Calculated properties

PBEsol ΔSCF on r²SCAN+rVV10 geometries predicts that a C atom (in C6H6N; bonded to H and 2 C, and to Y of the surface; one of 2 alike) of the adsorbed product of the step OH* + aniline → NHPh* + H2O on hydroxylated bixbyite Y2O3(111) substrate with 3.1 × 10¹⁴ bridging OH groups/cm² (coverage = 0.52/nm2) (remark: not checked against measurements; the product may have lower forms) has a core-level C 1s binding-energy shift (relative to C bonded to H and 2 C in gaseous aniline, 1.39 and 1.40 Å from its heavy neighbours) of -1.57 eV.

r²SCAN ΔSCF on r²SCAN+rVV10 geometries predicts that a C atom (bonded to 2 H, N and C; one of 2 alike) of intact adsorbed HNEt2 on OH-terminated amorphous Al2O3 (7.2 OH nm⁻²) (coverage = 0.90/nm2) (remark: not checked against measurements; one small patch, and a learned potential made the glass; the surface is metastable, as it has a lower form) has a core-level C 1s binding-energy shift (relative to C bonded to 2 H, N and C in gaseous HNEt2) of 0.28 eV, an initial-state part of the C 1s shift (relative to C bonded to 2 H, N and C in gaseous HNEt2) of 1.20 eV and a final-state (screening) part of the C 1s shift (relative to C bonded to 2 H, N and C in gaseous HNEt2) of -0.92 eV.

PBEsol ΔSCF on r²SCAN+rVV10 geometries gives a C atom (bonded to O, and to 3 Rh of the surface) of intact adsorbed CO on adsorbate-free Rh(111) (coverage = 1.01/nm2) (remark: not checked against measurements) a ΔBE(C 1s) vs. C bonded to O in CO(g) (adsorbate-free surface work function Φ added) of -5.72 eV.

HSE06 ΔSCF on r²SCAN+rVV10 geometries predicts that a C atom (in CH3; bonded to 3 H, and to Ga of the surface) of reacted GaMe3 (split into C2H6Ga (on As) and CH3 (on Ga)) on clean GaAs(110) (coverage = 0.74/nm2) (remark: not checked against measurements; other products may be lower) has a C 1s XPS chemical shift vs. gas-phase Ga(CH3)3 (C bonded to 3 H and Ga) of -1.58 eV.

HSE06 ΔSCF on r²SCAN+rVV10 geometries gives a C atom (in C3H6O; bonded to 3 H and C; one of 2 alike) of reacted acetone (turned into C4H9O (with CH3 from the slab, on Si)) on α-cristobalite SiO2(101) with OSiMe3 and OH coverages of 2.4 and 2.4 nm⁻² (coverage = 0.61/nm2) (remark: not checked against measurements; one of several forms of this termination; other products may be lower) a core-level C 1s binding-energy shift (relative to C bonded to 3 H and C in gaseous acetone) of -1.99 eV.

PBEsol ΔSCF on HSE06 geometries gives a C atom (bonded to 1 C at 1.48 Å and 4 Si at 1.70 to 2.06 Å; 2.4 Å from the defect's centre; 4.0 Å into the 4H-SiC from the interface at the C face (000-1) of 4H-SiC) at interstitial C (charge -2; 5.9 Å into the 4H-SiC from the interface at the C face (000-1) of 4H-SiC) in a stack of SiO2 on 4H-SiC(0001) and (000-1) (remark: atoms' shifts narrowly missed their lab check; one small model of the interface; includes a wider rearrangement of the stack; atoms move off their sites) a C 1s chemical shift relative to the same atom in the absence of the defect of -2.17 eV, an initial-state C 1s binding energy shift relative to the same atom in the defect-free structure of -1.97 eV and a C 1s ΔBE, final-state part (with defect minus without, same atom) of -0.20 eV.

r²SCAN ΔSCF on r²SCAN+rVV10 geometries predicts that a C atom (in C5H7O2; bonded to 2 C and O) of reacted acetylacetone (enol) (split into C5H7O2 (on Al and N) and H (on N)) on bare AlN(10-10) (coverage 1.08 per nm²) (remark: not checked against measurements; other products may be lower) has a C 1s binding energy shift vs. gas-phase acetylacetone (reference C bonded to O and 2 C, bond lengths to non-H atoms 1.31, 1.38 and 1.49 Å) of -2.57 eV, an initial-state part of the C 1s shift (relative to C bonded to O and 2 C in gaseous Hacac, 1.31, 1.38 and 1.49 Å from its heavy neighbours) of -1.26 eV and a final-state (screening) part of the C 1s shift (relative to C bonded to O and 2 C in gaseous Hacac, 1.31, 1.38 and 1.49 Å from its heavy neighbours) of -1.31 eV.

RPBE ΔSCF on r²SCAN+rVV10 geometries predicts that a C atom (bonded to 2 O and C) of intact adsorbed acetic acid on adsorbate-free Ir(111) (coverage = 0.98/nm2) (remark: not checked against measurements) has a vacuum-referenced C 1s binding-energy shift (work function of the adsorbate-free surface added) vs. gas-phase AcOH (C bonded to 2 O and C) of -2.13 eV.

r²SCAN ΔSCF on r²SCAN+rVV10 geometries predicts that a C atom (bonded to H, 2 C and Co; one of 6 alike) of intact adsorbed CoCp2 on clean RuAl(110) (coverage = 1.00/nm2) (remark: not checked against measurements; partly dissociated, with a bond stretched by over 18%; at best metastable, as a reacted form is lower) has a C 1s binding energy shift relative to C bonded to 4 H in gas-phase CH4, with the work function of the adsorbate-free surface added of -1.72 eV, a C 1s binding-energy shift excluding final-state relaxation, with the pre-adsorption surface work function added (reference: C bonded to 4 H in gas-phase CH4) of 2.12 eV and a final-state (FS) term of the C 1s CLS (ref. C bound to 4 H in CH4 gas, adsorbate-free surface WF added) of -3.84 eV.

PBEsol ΔSCF on r²SCAN+rVV10 geometries predicts that a C atom (bonded to 3 H and Al; one of 2 alike) of intact adsorbed AlMe2(OiPr) on clean amorphous InGaZnO4 (coverage = 0.86/nm2) (remark: not checked against measurements; one small patch, and a learned potential made the glass) has a C 1s binding energy shift relative to C bonded to 3 H and Al in gas-phase AlMe2(OiPr) of -0.88 eV.

HSE06 ΔSCF on r²SCAN+rVV10 geometries predicts that a C atom (in C6H6N; bonded to N and 2 C) of the adsorbed product of the step OH* + aniline → NHPh* + H2O on hydroxylated bixbyite In2O3(111) substrate with 3.4 × 10¹⁴ bridging OH groups/cm² (coverage = 0.56/nm2) (remark: not checked against measurements; the product may have lower forms) has a C 1s XPS chemical shift with respect to aniline in the gas phase (C bonded to N and 2 C) of -1.26 eV.

r²SCAN ΔSCF on r²SCAN+rVV10 geometries gives a C atom (bonded to H, 2 C and Ru; one of 3 alike) of intact adsorbed (2,4-dimethylpentadienyl)(ethylcyclopentadienyl)ruthenium on adsorbate-free Mo(110) (coverage = 0.89/nm2) (remark: not checked against measurements; partly dissociated, with a bond stretched by over 18%) a core-level C 1s binding-energy shift (relative to C bonded to H, 2 C and Ru in gaseous Ru(EtCp)(dmpd), 1.43, 1.43 and 2.22 Å from its heavy neighbours, after adding the adsorbate-free surface's work function) of -0.95 eV, an initial-state part of the C 1s shift (relative to C bonded to H, 2 C and Ru in gaseous Ru(EtCp)(dmpd), 1.43, 1.43 and 2.22 Å from its heavy neighbours, after adding the adsorbate-free surface's work function) of 1.29 eV and a final-state (screening) part of the C 1s shift (relative to C bonded to H, 2 C and Ru in gaseous Ru(EtCp)(dmpd), 1.43, 1.43 and 2.22 Å from its heavy neighbours, after adding the adsorbate-free surface's work function) of -2.24 eV.